Computed values

| formula | symmetry | theory | result |
|---|---|---|---|
| La4MgZn2Al | R-3m | r²SCAN | single-crystal elastic constant C11 82.9 GPa; single-crystal elastic constant C12 28.2 GPa; single-crystal elastic constant C13 19.6 GPa; single-crystal elastic constant C33 86.6 GPa; single-crystal elastic constant C44 18.3 GPa; single-crystal elastic constant C14 -9.0 GPa |
| Y$_6$BiAs$_3$Se$_2$ | C2/m, no. 12 | r2SCAN+rVV10 | single-crystal elastic constant C46 -9.0 GPa |
| NdGaGe$_2$O$_7$ | P2$_1$/c, no. 14 | r²SCAN | single-crystal elastic constant C46 -4.0 GPa |
| LaZn$_3$Si$_2$ | C2/m, no. 12 | r²SCAN | single-crystal elastic constant C11 120 GPa; single-crystal elastic constant C12 58.7 GPa; single-crystal elastic constant C13 66.5 GPa; single-crystal elastic constant C22 123 GPa; single-crystal elastic constant C23 50.1 GPa; single-crystal elastic constant C33 123 GPa |
| MgZrGa$_2$ | P4/mmm, no. 123 | r²SCAN | single-crystal elastic constant C11 175 GPa; single-crystal elastic constant C12 35.4 GPa; single-crystal elastic constant C13 57.3 GPa; single-crystal elastic constant C33 189 GPa; single-crystal elastic constant C44 65.9 GPa; single-crystal elastic constant C66 70.6 GPa |
| C$_6$H$_{12}$N$_2$O$_2$S | P$\bar{1}$, no. 2 | r2SCAN+rVV10 | single-crystal elastic constant C44 8.3 GPa; single-crystal elastic constant C55 13.2 GPa; single-crystal elastic constant C66 8.2 GPa; single-crystal elastic constant C14 -1.1 GPa; single-crystal elastic constant C15 -0.3 GPa; single-crystal elastic constant C16 1.9 GPa |
| Ge2SbTe4 | C2/m | r2SCAN+rVV10 | single-crystal elastic constant C46 5.8 GPa |
| Sr$_2$Ru$_2$GeN | Immm, no. 71 | r²SCAN | single-crystal elastic constant C11 164 GPa; single-crystal elastic constant C12 115 GPa; single-crystal elastic constant C13 34.1 GPa; single-crystal elastic constant C22 295 GPa; single-crystal elastic constant C23 29.8 GPa; single-crystal elastic constant C33 117 GPa |
| Y$_2$ScAs$_2$ | P4/mbm, no. 127 | r²SCAN | single-crystal elastic constant C11 137 GPa; single-crystal elastic constant C12 59.8 GPa; single-crystal elastic constant C13 49.3 GPa; single-crystal elastic constant C33 156 GPa; single-crystal elastic constant C44 57.2 GPa; single-crystal elastic constant C66 55.7 GPa |
| Al$_4$VO$_7$ | Cmcm, no. 63 | r2SCAN+U | single-crystal elastic constant C11 256 GPa; single-crystal elastic constant C12 105 GPa; single-crystal elastic constant C13 109 GPa; single-crystal elastic constant C22 153 GPa; single-crystal elastic constant C23 71.8 GPa; single-crystal elastic constant C33 265 GPa |
| Y$_6$NiSe$_3$S$_2$ | C2/m, no. 12 | r²SCAN | single-crystal elastic constant C11 137 GPa; single-crystal elastic constant C12 37.1 GPa; single-crystal elastic constant C13 48.0 GPa; single-crystal elastic constant C22 137 GPa; single-crystal elastic constant C23 47.5 GPa; single-crystal elastic constant C33 124 GPa |
| C18H48Ge4Si | R3 | r2SCAN+rVV10 | single-crystal elastic constant C11 17.0 GPa; single-crystal elastic constant C12 6.7 GPa; single-crystal elastic constant C13 5.2 GPa; single-crystal elastic constant C33 23.3 GPa; single-crystal elastic constant C44 5.0 GPa; single-crystal elastic constant C14 1.1 GPa |
| La$_2$Co$_3$RuSi$_4$ | P$\bar{4}$m2, no. 115 | r²SCAN | single-crystal elastic constant C11 246 GPa; single-crystal elastic constant C12 76.1 GPa; single-crystal elastic constant C13 76.6 GPa; single-crystal elastic constant C33 137 GPa; single-crystal elastic constant C44 89.6 GPa; single-crystal elastic constant C66 89.4 GPa |
| CaI2 | P-3m1 | r2SCAN+rVV10 | single-crystal elastic constant C11 33.1 GPa; single-crystal elastic constant C12 8.7 GPa; single-crystal elastic constant C13 7.3 GPa; single-crystal elastic constant C33 19.3 GPa; single-crystal elastic constant C44 5.8 GPa; single-crystal elastic constant C14 -2.4 GPa |
| TaVW$_4$Mo$_2$ | P$\bar{4}$m2, no. 115 | r²SCAN | single-crystal elastic constant C11 436 GPa; single-crystal elastic constant C12 226 GPa; single-crystal elastic constant C13 176 GPa; single-crystal elastic constant C33 483 GPa; single-crystal elastic constant C44 105 GPa; single-crystal elastic constant C66 153 GPa |
| Sn$_2$TaSe$_6$ | C2/m, no. 12 | r2SCAN+rVV10 | single-crystal elastic constant C44 19.4 GPa; single-crystal elastic constant C55 30.6 GPa; single-crystal elastic constant C66 21.7 GPa; single-crystal elastic constant C15 17.9 GPa; single-crystal elastic constant C25 7.0 GPa; single-crystal elastic constant C35 24.3 GPa |
| Ba$_4$Pt$_3$O$_9$ | P1, no. 1 | r²SCAN | single-crystal elastic constant C44 41.1 GPa; single-crystal elastic constant C55 38.7 GPa; single-crystal elastic constant C66 30.8 GPa; single-crystal elastic constant C14 1.3 GPa; single-crystal elastic constant C15 -0.3 GPa; single-crystal elastic constant C16 0.7 GPa |
| Hf$_5$MoN$_6$ | C2/m, no. 12 | r²SCAN | single-crystal elastic constant C46 63.0 GPa |
| Mg4Ir2B3 | C2/m | r²SCAN | single-crystal elastic constant C44 50.0 GPa; single-crystal elastic constant C55 90.2 GPa; single-crystal elastic constant C66 26.1 GPa; single-crystal elastic constant C15 8.7 GPa; single-crystal elastic constant C25 -20.7 GPa; single-crystal elastic constant C35 -79.5 GPa |
| CoVO4 | C2/m | r2SCAN+U | single-crystal elastic constant C44 65.3 GPa; single-crystal elastic constant C55 76.0 GPa; single-crystal elastic constant C66 73.0 GPa; single-crystal elastic constant C15 -0.3 GPa; single-crystal elastic constant C25 -5.9 GPa; single-crystal elastic constant C35 10.5 GPa |
| C4H14Br4N2Pb | P-1 | r2SCAN+rVV10 | single-crystal elastic constant C44 9.1 GPa; single-crystal elastic constant C55 5.5 GPa; single-crystal elastic constant C66 9.8 GPa; single-crystal elastic constant C14 2.6 GPa; single-crystal elastic constant C15 1.0 GPa; single-crystal elastic constant C16 0.0 GPa |
| Bi$_2$NiPdO$_6$ | P2$_1$/c, no. 14 | r2SCAN+U | single-crystal elastic constant C44 76.3 GPa; single-crystal elastic constant C55 62.7 GPa; single-crystal elastic constant C66 59.2 GPa; single-crystal elastic constant C15 -18.0 GPa; single-crystal elastic constant C25 -4.2 GPa; single-crystal elastic constant C35 -3.7 GPa |
| Ti$_3$Nb$_3$Ir$_2$ | R32, no. 155 | r²SCAN | single-crystal elastic constant C11 313 GPa; single-crystal elastic constant C12 150 GPa; single-crystal elastic constant C13 163 GPa; single-crystal elastic constant C33 297 GPa; single-crystal elastic constant C44 98.9 GPa; single-crystal elastic constant C14 20.8 GPa |
| Ba$_3$Pt$_2$Zn$_2$As$_4$ | P$\bar{3}$m1, no. 164 | r2SCAN+rVV10 | single-crystal elastic constant C11 131 GPa; single-crystal elastic constant C12 61.9 GPa; single-crystal elastic constant C13 37.6 GPa; single-crystal elastic constant C33 110 GPa; single-crystal elastic constant C44 28.5 GPa; single-crystal elastic constant C14 -5.0 GPa |
| Co3Cr(PO4)4 | Pm | r2SCAN+U | single-crystal elastic constant C11 153 GPa; single-crystal elastic constant C12 13.4 GPa; single-crystal elastic constant C13 71.3 GPa; single-crystal elastic constant C22 137 GPa; single-crystal elastic constant C23 7.0 GPa; single-crystal elastic constant C33 185 GPa |
| vanadium(III) oxide bromide (VOBr) | Pmmn, no. 59 | r2SCAN+U+rVV10 | single-crystal elastic constant C11 144 GPa; single-crystal elastic constant C12 40.6 GPa; single-crystal elastic constant C13 15.9 GPa; single-crystal elastic constant C22 178 GPa; single-crystal elastic constant C23 16.7 GPa; single-crystal elastic constant C33 37.1 GPa |
| EuBrCl | Pnma, no. 62 | r2SCAN+rVV10 | single-crystal elastic constant C11 66.7 GPa; single-crystal elastic constant C12 32.2 GPa; single-crystal elastic constant C13 27.2 GPa; single-crystal elastic constant C22 58.3 GPa; single-crystal elastic constant C23 36.2 GPa; single-crystal elastic constant C33 74.1 GPa |
| CsSn2Br5 | I4/mcm | r2SCAN+rVV10 | single-crystal elastic constant C11 26.5 GPa; single-crystal elastic constant C12 13.7 GPa; single-crystal elastic constant C13 8.8 GPa; single-crystal elastic constant C33 19.0 GPa; single-crystal elastic constant C44 10.6 GPa; single-crystal elastic constant C66 14.0 GPa |
| Tb$_6$FeBi$_2$ | P$\bar{6}$2m, no. 189 | r2SCAN+rVV10 | single-crystal elastic constant C11 95.7 GPa; single-crystal elastic constant C12 48.2 GPa; single-crystal elastic constant C13 41.5 GPa; single-crystal elastic constant C33 83.7 GPa; single-crystal elastic constant C44 45.6 GPa |
| Fe$_2$Al | P$\bar{3}$m1, no. 164 | r²SCAN | single-crystal elastic constant C11 300 GPa; single-crystal elastic constant C12 98.4 GPa; single-crystal elastic constant C13 56.6 GPa; single-crystal elastic constant C33 372 GPa; single-crystal elastic constant C44 76.9 GPa; single-crystal elastic constant C14 -52.6 GPa |
| Fe$_3$(SO$_4$)$_4$·2H$_2$O | P2$_1$/c, no. 14 | r2SCAN+U | single-crystal elastic constant C46 3.0 GPa |
| Ba$_2$MgFe$_2$B$_2$P$_4$O$_{18}$ | P1, no. 1 | r2SCAN+U | single-crystal elastic constant C24 -5.7 GPa; single-crystal elastic constant C25 -11.1 GPa; single-crystal elastic constant C26 8.8 GPa; single-crystal elastic constant C34 4.1 GPa; single-crystal elastic constant C35 -15.0 GPa; single-crystal elastic constant C36 -1.8 GPa |